Simulation summary

half-Heusler HfIrSb in F-43m by PBEsol -> energy of formation -0.91 eV per atom
Lu3Zn2Ga in P4/mmm, on the lattice of Y3Zn2Ga by PBEsol -> resistivity from phonons at 300 K (in the basal plane) 34.19 μΩ cm, resistivity from phonons at 300 K (along c) 37.06 μΩ cm, electron-phonon coupling constant λ 0.441, electrons' mean free path at 300 K 4.404 nm
Pb4Ge2SeTe5 in P3m1 by HSE06 -> calculated smallest direct gap 0.881 eV
NaLi2YAs2 in P-3m1 by HSE06 -> calculated smallest direct gap 1.977 eV, hole mass (harmonic mean over directions) 0.264 m_e
SrIrGe2 in R-3m, (0001) biaxial strain, ε = +0.75% by HSE12s (remark: without LO-TO splitting) -> top optical phonon 198 cm⁻¹
ZrTe in P4/nmm by r2SCAN+D3(BJ) -> lowest optical phonon at the zone centre (negative if imaginary) 61.29 cm⁻¹
InGaAl4P2As4 in Cm, (100) biaxial strain, ε = +1% by r²SCAN -> lattice constant a 6.929 Å, lattice constant b 12.15 Å, lattice constant c 7.020 Å, density 3.902 g/cm³, mean distance to the nearest neighbour 2.423 Å, shortest distance from In to its first shell of neighbours 2.550 Å
NaMgZnBO3Br2 in R3 by r²SCAN -> mean electron mass 0.43 electron masses
SnGe2S5Te in P1 by r2SCAN+D3(BJ) -> calculated smallest direct gap 0.724 eV
IrCuAl2 in Fm-3m by LDA (remark: without LO-TO splitting) -> top optical phonon 326 cm⁻¹
K2SiCl6 in Fm-3m by PBEsol -> static permittivity 7.5
BaAu2SiO3Se in P1 by r²SCAN -> mean electron mass 0.49 electron masses
V4CrNi in P4/mmm by LDA -> density of states within about 0.2 eV of the Fermi level 1.204 states/eV per atom
potassium hexachloroplumbate(IV) in P-3m1 by HISS+SOC -> calculated band gap 3.26 eV
MgZn2F6 in P-31m, pressure: 4 GPa by PBEsol+D3(BJ) -> volume 10.6 Å³ per atom
In4GaPAs4 in R3m by PBEsol -> lowest optical phonon at the zone centre (negative if imaginary) 32.45 cm⁻¹